Calculated properties

CoYSi2 in Cmcm / r2SCAN meta-GGA / cell volume per atom: 16.1 Å^3/atom
Na2NiH4 in I4/mmm / PET-OMat-S (machine-learned potential) / lowest zone-center optical phonon frequency (negative if imaginary): 169.3 cm^-1
SnNb in I4/mmm / optPBE-vdW / mean density of states in a window of roughly ±0.2 eV centred on EF: 0.782 states/eV per atom / Fermi-surface average of vF: 3.441 10⁵ m/s
CdIr3V2 in P4/mmm / DFT (PBEsol) / computed band gap: 0.00 eV
RbKNaAgF6 in F-43m / SevenNet-0 (machine-learned potential) / enthalpy of formation: -2.11 eV/atom
UNBr in P4/nmm / DFT-LDA / largest atomic spin magnetic moment: 1.794 μ_B
Al4RuCr3 in P4/mmm / DFT (PBEsol) / mean density of states in a window of roughly ±0.2 eV centred on EF: 0.621 states/eV per atom / DOS spin polarization near EF: -17.18 % / largest atomic spin magnetic moment: 2.507 μ_B
C4H5BrN2O in P-1, -3% biaxial strain in the (001) plane, other dimensions held / HSE06+BSE / binding energy of the first direct exciton: 1.470 eV / energy of the first bright exciton: 3.915 eV / BSE refractive index at 589 nm: 1.859
NiPt2CoFe2 in P4mm / HSE06 hybrid DFT (remark: doubtful: the cell isn't fully relaxed) / computed band gap: 0.00 eV
BiWN3 in R3c / DFT (PBEsol) (remark: doubtful: the cell is unstable against strain in DFT) / C11: 324.2 GPa / C12: 154.9 GPa / C13: 74.07 GPa / C33: 180.9 GPa / C44: -75.24 GPa
Sc2HfLa6 in C2/m, C2/m-ordered, unlike-pair fraction 67% / AM05 / mean density of states in a window of roughly ±0.4 eV centred on EF: 1.429 states/eV per atom
ordered GaSi0.5Ge0.5O3 in P31m / TPSS / average electron effective mass: 0.30 m_e